DFT results

HSE06 on r²SCAN geometries predicts that an In atom (bonded to 4 O and 1 H; to 5 O without the defect; 2.41 Å from the defect) at an O vacancy holding one H (charge +1; as H on metal; the missing O was bonded to 3 In and 1 Zn; nearest metals Zn at 1.9 Å, In at 2.1 Å, In at 2.5 Å, In at 2.6 Å and Zn at 3.5 Å) in amorphous In-Ga-Zn-O (In:Ga:Zn = 2:1:1) (remark: such values missed their lab check, which had only other elements; a learned potential made the glass) has a QCC C_Q for In-115 of 306 MHz.

LAK on r²SCAN geometries gives an In atom (with a share of the trapped electrons; neighbours O at 2.10, 2.37 and 2.41 Å; nearest metal In at 3.01 Å; 1.69 Å from the defect) at an O vacancy (charge 0; the missing O was bonded to 3 In and 1 Zn; nearest metals In at 1.7 Å, In at 1.9 Å, Zn at 2.2 Å, In at 2.7 Å and In at 3.5 Å) in amorphous In-Ga-Zn-O (In:Ga:Zn = 5:1:3) (remark: such values missed their lab check, which had only other elements; a learned potential made the glass) a QCC C_Q for In-115 of -377 MHz and an EFG tensor asymmetry of 0.38.

r2SCAN meta-GGA predicts that an In atom (bonded to 4 O; to 5 O without the defect; 2.29 Å from the defect) at an O vacancy (charge +2; the missing O was bonded to 3 In; nearest metals In at 2.2 Å, In at 2.3 Å, In at 2.4 Å, Zn at 2.8 Å and Ga at 3.4 Å) in amorphous InGaZnO4 (cooled at 3 K/ps) (remark: such values missed their lab check, which had only other elements; a learned potential made the glass; includes a lasting rearrangement of the glass; the sign means little, as η is near 1) has a QCC C_Q for In-115 of 190 MHz and an EFG tensor asymmetry of 0.96.

HSE06 on r²SCAN geometries gives an In atom (bonded to 6 O; to 5 O without the defect; 2.57 Å from the defect) at interstitial H (charge -1; as a hydroxyl; nearest metals Ga at 2.4 Å, In at 2.6 Å, In at 2.7 Å, Ga at 2.8 Å and Ga at 2.9 Å) in non-crystalline In-Ga oxide of metal composition In:Ga = 1:1 (remark: such values missed their lab check, which had only other elements; a learned potential made the glass; the structure isn't a minimum in HSE06; metals trap two of the electrons, and in HSE06 such forms are almost never as stable as charge +1; includes a lasting rearrangement of the glass) a QCC C_Q for In-115 of -111 MHz.

LAK on r²SCAN geometries gives an In atom (bonded to 6 O at 2.06 to 2.36 Å) in non-crystalline In-Zn oxide of metal composition In:Zn = 5:1 (defect-free, quenched sample 1) (remark: such values missed their lab check, which had only other elements; a learned potential made the glass) a QCC C_Q for In-115 of -259 MHz.

r2SCAN meta-GGA gives an In atom (bonded to 5 O; to 6 O without the defect; 2.42 Å from the defect) at an O vacancy holding one H (charge +1; as H on metal; the missing O was bonded to 1 In and 3 Zn; nearest metals Zn at 2.0 Å, Zn at 2.0 Å, In at 2.4 Å, Zn at 2.4 Å and Zn at 3.2 Å) in non-crystalline In-Zn oxide of metal composition In:Zn = 1:3 (remark: such values missed their lab check, which had only other elements; a learned potential made the glass) a QCC C_Q for In-115 of 309 MHz and an EFG tensor asymmetry of 0.03.

HSE06 on r²SCAN geometries gives an In atom (bonded to 5 O; 3.91 Å from the defect) at an O vacancy (charge 0; the missing O was bonded to 1 In, 1 Ga and 1 Zn; nearest metals Ga at 1.4 Å, Zn at 1.5 Å, In at 2.8 Å, Ga at 3.3 Å and Zn at 3.5 Å) in amorphous In-Ga-Zn oxide (In:Ga:Zn = 1:1:4) (remark: such values missed their lab check, which had only other elements; a learned potential made the glass; the sign means little, as η is near 1) a QCC C_Q for In-115 of -151 MHz.

r2SCAN meta-GGA predicts that an In atom (bonded to 6 O; 3.75 Å from the defect) at interstitial H (charge +1; as a hydroxyl; nearest metals In at 2.6 Å, In at 2.6 Å, In at 2.7 Å, In at 3.1 Å and In at 3.3 Å) in In2O3 in the amorphous phase (remark: such values missed their lab check, which had only other elements; a learned potential made the glass) has a QCC C_Q for In-115 of -237 MHz and an EFG tensor asymmetry of 0.71.

LAK on r²SCAN geometries predicts that an In atom (with a share of the trapped electrons; neighbours O at 2.09, 2.17, 2.25 and 2.40 Å; nearest metal Zn at 2.67 Å; 3.27 Å from the defect) at interstitial H (charge -1; as a hydroxyl; nearest metals Ga at 2.4 Å, Zn at 2.6 Å, In at 2.9 Å, Zn at 3.0 Å and Zn at 3.0 Å) in amorphous In-Ga-Zn-O (In:Ga:Zn = 1:3:2) (remark: such values missed their lab check, which had only other elements; a learned potential made the glass; metals trap two of the electrons, and in HSE06 such forms are almost never as stable as charge +1; includes a lasting rearrangement of the glass; the sign means little, as η is near 1) has a QCC C_Q for In-115 of -202 MHz and an EFG tensor asymmetry of 0.90.

HSE06 on r²SCAN geometries gives an In atom (bonded to 6 O at 2.08 to 2.43 Å) in amorphous In-Ga-Zn oxide (In:Ga:Zn = 3:1:2) (defect-free, quenched sample 7) (remark: such values missed their lab check, which had only other elements; a learned potential made the glass) a QCC C_Q for In-115 of 262 MHz.

r2SCAN meta-GGA predicts that an In atom (bonded to 5 O; 3.46 Å from the defect) at interstitial H (charge +1; as a hydroxyl; nearest metals Zn at 2.7 Å, In at 2.7 Å, In at 2.9 Å, Zn at 3.0 Å and In at 3.2 Å) in non-crystalline In-Zn oxide of metal composition In:Zn = 2:1 (remark: such values missed their lab check, which had only other elements; a learned potential made the glass) has a QCC C_Q for In-115 of 221 MHz and an EFG tensor asymmetry of 0.64.

HSE06 on r²SCAN geometries gives an In atom (with a share of the trapped electrons; neighbours O at 2.10, 2.12, 2.32 and 2.40 Å; nearest metal In at 2.77 Å; 2.47 Å from the defect) at interstitial H (charge -1; as a hydroxyl; nearest metals In at 2.5 Å, In at 2.7 Å, Ga at 2.8 Å, In at 2.8 Å and In at 2.9 Å) in amorphous In-Ga-Zn-O (In:Ga:Zn = 2:2:1) (remark: such values missed their lab check, which had only other elements; a learned potential made the glass; metals trap two of the electrons, and in HSE06 such forms are almost never as stable as charge +1; the sign means little, as η is near 1) a QCC C_Q for In-115 of -247 MHz and an EFG tensor asymmetry of 0.99.

r2SCAN meta-GGA predicts that an In atom (bonded to 5 O; to 6 O without the defect; 3.18 Å from the defect) at interstitial H (charge -1; as H on metal; nearest metals Zn at 1.7 Å, In at 2.1 Å, Ga at 2.2 Å, In at 3.2 Å and In at 3.7 Å) in amorphous In-Ga-Zn-O (In:Ga:Zn = 4:1:1) (remark: such values missed their lab check, which had only other elements; a learned potential made the glass; usually not the lowest form at this charge; includes a lasting rearrangement of the glass) has a QCC C_Q for In-115 of 199 MHz and an EFG tensor asymmetry of 0.43.

LAK on r²SCAN geometries predicts that an In atom (bonded to 6 O at 2.02 to 2.47 Å) in amorphous In-Ga-Zn-O (In:Ga:Zn = 3:1:1) (defect-free, quenched sample 1) (remark: such values missed their lab check, which had only other elements; a learned potential made the glass) has a QCC C_Q for In-115 of -407 MHz.

HSE06 on r²SCAN geometries gives an In atom (bonded to 5 O; to 6 O without the defect; 2.46 Å from the defect) at an O vacancy holding one H (charge +1; as H on metal; the missing O was bonded to 2 In and 2 Zn; nearest metals Zn at 1.9 Å, In at 2.1 Å, In at 2.5 Å, Zn at 3.0 Å and Ga at 3.4 Å) in amorphous In-Ga-Zn-O (In:Ga:Zn = 1:1:2) (remark: such values missed their lab check, which had only other elements; a learned potential made the glass) a QCC C_Q for In-115 of -265 MHz.

r2SCAN meta-GGA predicts that an In atom (bonded to 5 O at 2.06 to 2.30 Å) in non-crystalline In-Zn oxide of metal composition In:Zn = 1:2 (defect-free, quenched sample 2) (remark: such values missed their lab check, which had only other elements; a learned potential made the glass) has a QCC C_Q for In-115 of -164 MHz and an EFG tensor asymmetry of 0.61.